DFT results

Q: What does PBE0-D3(BJ) on r2SCAN+rVV10 geometries give for the reaction Zn-O + H2O → Zn-OH + H-O of one molecule with one Zn-O bond in InGaZnO4 (amorphous) (for one 2.05 Å bond chosen for a low-energy transition state, attacked Zn bonded to 4 O, leaving O bonded to 2 Ga and 2 Zn at 99°, 113° and 126° to that bond) (remark: not checked against measurements; a learned potential made the glass; other bonds change too; the search is unsure in glasses with a metal)?
A: The initial-state energy (molecule next to the bond) referenced to the free gas and the bare glass is -1.08 eV.